Calculated properties

Within r²SCAN+rVV10, the reaction Mg(OiPr)2* + 2 H* (on O) → Mg vacancy holding 2 H + Mg(OiPr)2(g) at a top Mg atom (originally bonded to 5 O) on (100)-oriented MgO with a clean surface (periodic surface cell, 1.41 nm² in area) (remark: not checked against measurements; a state may be metastable) is found to have an energy change on desorption of the etch product of 4.22 eV.
A Sn_Hf-Y_Hf pair in baddeleyite-type HfO2 (charge 0, spin 1/2, about C1 symmetry, nucleus: Hf with 7 O at 2.03 to 2.20 Å, 2.2 Å from the atom with the most spin) was studied in hybrid DFT (HSE06) (remark: the isotropic part lacks core polarization), where its isotropic component of the ¹⁷⁷Hf hyperfine tensor equals -10.3 MHz and its ¹⁷⁷Hf anisotropic hyperfine parameter b (A∥ = a + 2b) equals -0.51 MHz.
Within harmonic transition-state theory on rev-vdW-DF2, Al(CH3)3F(a) → Al(CH3)3(a) + F(a) on the Pt(111) facet (remark: this method missed its lab check on barriers; a bond is so stretched that an adsorbate may be little more than its pieces; a lower minimum than the products' lies just after the saddle) is found to have a log10 of the reverse rate constant in s⁻¹ at 300 °C, per site at unit coverages of 12.2.
O at the N site near the Si3N4-on-Al0.25Ga0.75N polar-face interfaces (interface 1: metal-face Al0.25Ga0.75N(0001)/Si3N4, 4.1 Å into Al0.25Ga0.75N) was studied in DFT (r2SCAN) (remark: one site in one model; shallow levels aren't counted), where its stable charge state q for EF anywhere in the Al0.25Ga0.75N band gap equals 1 e.
Within DFT (r2SCAN), an O atom (neighbours Ga at 1.84 Å (which has 5 O), Ga at 1.90 Å (3 O), Ga at 2.04 Å (5 O); 3.22 Å from the defect) at an O vacancy holding one H (charge 0; as H on metal; the missing O was bonded to 3 Ga; nearest metals Ga at 1.9 Å, Ga at 2.1 Å, Ga at 2.3 Å, Ga at 3.1 Å and Ga at 3.1 Å) in a-Ga2O3 (remark: a learned potential made the glass; this form is never the stable one in HSE06) is found to have a s-projected atomic spin population (PAW sphere) of 0.015 electrons and an atomic p spin population (PAW sphere) of 0.064 electrons.
A surface Zr atom (bonded to 6 O, and to N of the adsorbate; 1.1 Å below the adsorbate-free surface's top heavy atom) beside intact adsorbed Hf(NMe2)4 on hydroxylated monoclinic ZrO2 (-111) facet with 4.5 μ-OH groups per nm² (θ = 0.75 nm⁻²) was studied in PBEsol ΔSCF on r²SCAN+rVV10 geometries (remark: its lab check passed, but had no case like this; its calibration, in a metal, may not carry over; a bond of the surface opens; less sure for a transition metal in a compound), where its Zr 3d5/2 core-level binding energy (CLBE, from the surface's pre-adsorption vacuum level, aligned to one measured peak) equals 185.99 eV.
Within r²SCAN + T-matrix and Boltzmann transport, the point defect F_Se in zinc-blende ZnSe in No. 216 (charge state +1, off-center F, free-carrier scattering neglected, defect concentration 1×10²⁰ cm⁻³) (remark: this method missed its lab check on dopants that give free carriers; the defect's scattering is probably a little low; rough, as a distortion around the defect is nearly unstable) is found to have a κL (300 K, defect IFC perturbation only) of 8.68 W m⁻¹ K⁻¹.
the product complex of the gas-phase protolysis NiCp2 + CH3CH2OH → Ni(CH3CH2O)Cp + CpH (triplet state) was studied in r²SCAN-D4//ωB97X-D3(BJ) (remark: not checked against measurements), where its enthalpy change from the free reactants at 298 K equals 51.8 kJ mol⁻¹.
Within ωB97M-V/SMD//B3LYP-D4, F⁻ attack on a Si(GeH3)(OH)2-GeH3 cluster representing SiGe with Si–Ge bond rupture in aqueous medium (microsolvated by 6 extra waters, 1 mol/L etchant, associative route) (remark: this method missed its lab check) is found to have a ΔG(separated reactants → product complex) at 25 °C of -74.9 kJ mol⁻¹.
Within HSE06-D3(BJ)//r²SCAN+rVV10 with a CCSD(T) cluster correction, the etch step (*O)SiF3 + HF(g) + H2O(g) → *OH + H2O(g) + SiF4(g) (HF breaking the last Si-O back bond, with H2O as the proton's relay; once the site has reacted with 2 HF) on low-cristobalite SiO2(101) with 4.9 NH2 per square nanometre (simulation box with 1.63 nm² in-plane area) (remark: not checked against measurements; a proton is already shared or passed in the adsorbed state; the surface is metastable, as it has a lower form) is found to have a co-adsorption energy of the two reactant molecules (negative if bound) of -1.04 eV.
the aqueous cleavage of the Si-H bond of Si(OSiH3)(SiH3)2-H (a cluster model of silicon's native oxide) by water (helped by H3PO4) (3 further explicit waters, etchant at 1 mol/L, associative path) was studied in ωB97M-V/C-PCM//B3LYP-D4 (remark: this method missed its lab check; the change with temperature is unreliable), where its log10 of the pseudo-first-order Eyring rate constant per bond in s⁻¹ at 80 °C and 1 mol/L etchant equals -5.9 and its log10 of the pseudo-first-order Eyring rate constant per bond in s⁻¹ at 160 °C and 1 mol/L etchant equals -4.4.
Within r²SCAN+rVV10//rev-vdW-DF2, HfN(100), Hf/N-terminated: cyclo[CH(CH3)CH2CH2CH2CH2]* → cyclo[C(CH3)CH2CH2CH2CH2]* + H* (remark: not checked against measurements) is found to have an energy of reaction with all species adsorbed separately of -0.52 eV.
Within DFT-LDA, a bilayer of H-WSTe (Te-W-S from the bottom) on H-WSTe (S-W-Te from the bottom) in AbA BaB stacking (sites lettered from the bottom, anions in capitals) (remark: not checked against measurements) is found to have a van der Waals gap (distance between facing atomic planes) of 3.369 angstrom, a wavenumber of the rigid-layer shear mode of 21.3 cm^-1 and a layer-breathing mode (LBM) frequency for rigid layers of 27.2 cm^-1.
Within HSE06 on r²SCAN geometries, a Zn atom (bonded to 5 O; 3.81 Å from the defect) at an O vacancy holding one H (charge +1; as H on metal; the missing O was bonded to 3 In; nearest metals In at 2.1 Å, In at 2.3 Å, In at 2.5 Å, Zn at 3.4 Å and In at 3.5 Å) in amorphous In-Ga-Zn-O (In:Ga:Zn = 5:1:6) (remark: such values missed their lab check; a learned potential made the glass) is found to have a C_Q (e²qQ/h) of ⁶⁷Zn of -25.0 MHz.
Within DFT (r2SCAN), interstitially incorporated Mo in amorphous Ta3N5 (in charge state +4, EF = (E_VBM + E_CBM)/2, averaged over the most favourable site per cell) (remark: not checked against measurements; a learned potential made the glass) is found to have an E_sol (ref. bulk Mo) of -2.21 eV and an E_sol (ref. free Mo atom) of -7.82 eV.
An N atom (in H7N3Ta; bonded to 3 H and Ta) of the adsorbed product of the step N-H* + N-Ta(NH2)4* → (N)2Ta(NH2)3* + NH3 (earlier: TaCl5 binds at N-H and loses Cl as HCl, then NH3 replaces the grafted group's Cl with NH2, releasing HCl (four times)) on AlN(10-10) surface with every topmost Al capped by one NH2 and every topmost N by one H (θ = 1.08 nm⁻²) was studied in r²SCAN on r²SCAN+rVV10 geometries (remark: one NH2 had gained or lost an atom beforehand, which the equation doesn't show; the product may have lower forms), where its initial-state Bader charge of N (no core hole) equals -1.25 e, its net Bader charge of the core-ionized nitrogen atom, core-hole charge included equals -1.26 e and its number of electrons gained by the adsorbate on core-hole formation from Bader analysis, which overestimates the charge transfer equals 0.22.